A sheet of InGaSSe [R3m] (3 layers) was studied in PET-OMat-S+D3(BJ) (machine-learned potential), where its cleavage energy Ecl equals 0.2 J/m^2.
A free-standing 2D crystal of CdI2-type titanium ditelluride (number of layers: 1) was studied in PBE+D3(BJ), where its cleavage energy Ecl equals 0.6 J/m^2.
A free-standing 2D crystal of rhombohedral graphite (carbon) [R-3m, rhombohedral] (2L) was studied in rev-vdW-DF2, where its cleavage energy Ecl equals 0.4 J/m^2.
A free-standing 2D crystal of ordered MoTe0.5S1.5 [Cm, monoclinic] (number of layers: 1) was studied in PBE+D3(BJ), where its cleavage energy Ecl equals 0.6 J/m^2.
Within rVV10, a sheet of Ge2SSe [P21/m] (1 layer) is found to have a cleavage energy Ecl of 0.5 J/m^2.
A free-standing 2D crystal of PdTaNbSe6 [Cm, monoclinic] (2L) was studied in PBE+D3(BJ), where its cleavage energy Ecl equals 0.6 J/m^2.
Within SevenNet-0+D3(BJ) (machine-learned potential), a free-standing 2D crystal of SnPtS4 [P2/m, monoclinic] (2L) is found to have a cleavage energy Ecl of 0.5 J/m^2.
Within PBE+D3(BJ), a sheet of PbI2 [P63mc] (2 layers) is found to have a cleavage energy Ecl of 0.2 J/m^2.